First-principles data

DFT-r2SCAN gives BiAlO3 (R3m) (remark: signs depend on the cell's orientation) an EO coefficient r51 of 16.7 pm/V, an EO coefficient r13 of 9.22 pm/V, an EO coefficient r33 of 7.30 pm/V and an EO coefficient r22 of -6.41 pm/V.
DFT-r2SCAN gives Cu3TaTeSe3 (R3m) (remark: signs depend on the cell's orientation) an EO coefficient r33 of -1.39 pm/V, an EO coefficient r13 of 0.79 pm/V, an EO coefficient r51 of 0.57 pm/V and an EO coefficient r22 of 0.20 pm/V.
DFT-r2SCAN gives Nb12MoO33 (P1) (remark: signs depend on the cell's orientation) an EO coefficient r31 of -0.59 pm/V, an EO coefficient r41 of -0.54 pm/V, an EO coefficient r62 of -0.37 pm/V, an EO coefficient r53 of 0.36 pm/V, an EO coefficient r21 of 0.34 pm/V and an EO coefficient r11 of -0.23 pm/V.
DFT-r2SCAN gives Sr6Nb2O11 (P1) (remark: signs depend on the cell's orientation) an EO coefficient r31 of 0.06 pm/V, an EO coefficient r53 of -0.05 pm/V, an EO coefficient r51 of 0.03 pm/V, an EO coefficient r33 of -0.02 pm/V, an EO coefficient r42 of 0.01 pm/V and an EO coefficient r63 of 0.00 pm/V.